Computed values

Crystal & System & Theory & Work function [eV] \\
\hline
SnAsSe3 & 2D slab, double layer, interlayer rotation 180°, Se–Se eclipsed across the interface & rev-vdW-DF2 & 5.37 \\